## O on N's site in a stack of amorphous SiO2 between TiN(001) electrodes with 1.7 more O per nm², in the electrode's outer plane at interface 1, at a site bonded to 5 Ti, 8.6×10¹³ per cm²
HSE06 hybrid DFT results
remark: one site in one model; not checked against measurements
defect formation energy, EF set by the metal electrode, μ from the total energies of the O2 and N2 molecules: -2.18 eV

## F on the O site of o-Hf0.5Zr0.5O2 sandwiched between TiN(111) electrodes having 5.6 more O per nm², sheet concentration of 6.3×10¹³ cm⁻² in orthorhombic-phase Hf0.5Zr0.5O2, 7.1 Å from the electrode's outer atomic plane at interface 1, site with bonds to 2 Hf and 1 Zr
HSE06 hybrid DFT results
remark: one site in one model; includes a false magnetism of the electrode; not checked against measurements
defect formation energy, EF set by the metal electrode, μ from the total energies of the F2 and O2 molecules: 0.98 eV

## interstitial oxygen in a stack of amorphous HfO2 sandwiched between Ru(0001) electrodes, electrode side of interface 1, 3.5 Å from the interface, 10.5×10¹³ /cm²
r2SCAN meta-GGA results
remark: one site in one model; not checked against measurements
formation energy with the electron reservoir at the electrode Fermi level and O2 molecules as the atomic reservoir: 0.92 eV

## substitutional F at the O site in an amorphous HfO2 stack between TiN(111) electrodes with 5.2 extra O/nm², 1.9 Å from the outermost atomic plane of the electrode at interface 1, coordinated by 1 Hf and 3 Ti, 8.6×10¹³ cm⁻²
DFT (PBEsol) results
remark: one site in one model; the defect moves or rebonds away from this site; includes a wider rearrangement of the stack; not checked against measurements
defect formation energy, EF set by the metal electrode, μ from the total energies of the F2 and O2 molecules: -0.96 eV

## Ru on Si's site in a stack of amorphous SiO2 between Ru(0001) electrodes with 1.1 more O per nm², z = 2.1 Å from the electrode's outer plane, interface 1, 4 O coordination, 10.5×10¹³ cm⁻²
HSE06 hybrid DFT results
remark: one site in one model; includes another atom's leaving its site; a lower electronic state wasn't used; its own relaxation would lower it; includes a false magnetism of the electrode; far spins add noise; a hybrid's energy for a metal is a doubtful reference; not checked against measurements
formation energy at the electrode's Fermi level (against hcp Ru and Si): 5.15 eV

## O replacing N in the TiN(001) / a-Al2O3 / TiN(001) stack with 5.2 O atoms per nm² in excess, electrode termination layer at interface 1, number of Ti neighbours = 5, sheet density 8.6×10¹³/cm²
DFT (PBEsol) results
remark: one site in one model; not checked against measurements
defect formation energy, EF set by the metal electrode, μ from the total energies of the O2 and N2 molecules: -2.37 eV

## F on O's site in a stack of amorphous HfO2 and amorphous SiO2 between TiN(001) electrodes with 1.7 more O per nm², 11.0 Å from the electrode's outer plane at interface 1 (with the amorphous HfO2) and 1.2 Å from the boundary between the oxides, in the amorphous HfO2, at a site bonded to 3 Hf, 8.6×10¹³ per cm²
LAK results
remark: one site in one model; includes a wider rearrangement of the stack; a lone defect's would differ; not checked against measurements
defect formation energy, EF set by the metal electrode, μ from the total energies of the F2 and O2 molecules: 0.96 eV

## N on O's site in a stack of orthorhombic Hf0.5Zr0.5O2 between W(001) electrodes with 6.0 more O per nm², 1.3 Å from the outermost atomic plane of the electrode at interface 2, coordinated by 1 Hf and 2 W, 7.5×10¹³ cm⁻²
LAK results
remark: one site in one model; not checked against measurements
defect formation energy, EF set by the metal electrode, μ from the total energies of the N2 and O2 molecules: 2.95 eV

## Si_Ti in a stack of (001)-oriented m-HfO2 between (001)-oriented Ti3AlC electrodes, electrode surface layer at interface 1, site coordination 4 Al + 1 C + 1 O, 7.5×10¹³/cm²
DFT (PBEsol) results
remark: one site in one model; includes another atom's leaving its site; not checked against measurements
defect formation energy at the Fermi level of the electrode, relative to Si and hcp Ti: 1.36 eV

## Si_Hf in the Pt(111)/a-HfO2/Pt(111) stack, interface #1, 3.2 Å from the electrode's outermost atomic layer, in amorphous HfO2, CN = 6 (O), 9.9×10¹³/cm²
r2SCAN meta-GGA results
remark: one site in one model; not checked against measurements
defect formation energy at the Fermi level of the electrode, relative to Si and hcp Hf: 2.61 eV

## Y_Al in the Mo(110)/a-Al2O3/Mo(110) stack, z = 2.7 Å from the electrode's outer plane, interface 1, 4 O coordination, 8.9×10¹³ cm⁻²
r2SCAN meta-GGA results
remark: one site in one model; includes a wider rearrangement of the stack; not checked against measurements
formation energy at the electrode's Fermi level (against hcp Y and fcc Al): -1.08 eV

## substitutional C at the O site in an amorphous Ta2O5 stack between TiN(001) electrodes with 5.2 extra O/nm², interface 1, first electrode layer from the oxide, 1 tantalum and 1 titanium neighbours, N = 8.6×10¹³ cm⁻²
r2SCAN meta-GGA results
remark: one site in one model; the defect moves or rebonds away from this site; includes a wider rearrangement of the stack; not checked against measurements
formation energy for an electron chemical potential equal to the electrode Fermi level, using graphite and gas-phase O2 molecules as references: 5.94 eV

## F_N substitutional defect in the TiN(001)/m-ZrO2(010)/TiN(001) heterostructure with 5.5 O/nm² in excess, electrode termination layer at interface 1, number of Ti neighbours = 5, sheet density 9.2×10¹³/cm²
HSE06 hybrid DFT results
remark: one site in one model; not checked against measurements
defect formation energy, EF set by the metal electrode, μ from the total energies of the F2 and N2 molecules: -2.30 eV

## F_O in the Mo(110)/a-SiO2/Mo(110) stack with 1.8 excess O per nm², 3.2 Å from the electrode's outer plane at interface 1, in the amorphous SiO2, at a site bonded to 2 Mo + 1 Si, 8.9×10¹³ per cm²
HSE06 hybrid DFT results
remark: one site in one model; the defect moves or rebonds away from this site; includes another atom's leaving its site; includes a wider rearrangement of the stack; not checked against measurements
defect formation energy, EF set by the metal electrode, μ from the total energies of the F2 and O2 molecules: -0.19 eV

## substitutional N at the O site in an amorphous SiO2 stack between TaN(001) electrodes with 4.0 extra O/nm², 2.3 Å from the outermost atomic plane of the electrode at interface 1, coordinated by 1 Si and 1 Ta, 8.0×10¹³ cm⁻²
HSE06 hybrid DFT results
remark: one site in one model; not checked against measurements
defect formation energy, EF set by the metal electrode, μ from the total energies of the N2 and O2 molecules: 2.96 eV

## Cl_O in the W(110)/a-HfO2/W(110) stack with 6.2 excess O per nm², 1.6 Å from the outermost atomic plane of the electrode at interface 1, coordinated by 1 Hf and 2 W, 8.8×10¹³ cm⁻²
LAK results
remark: one site in one model; includes a wider rearrangement of the stack; not checked against measurements
defect formation energy, EF set by the metal electrode, μ from the total energies of the Cl2 and O2 molecules: 5.17 eV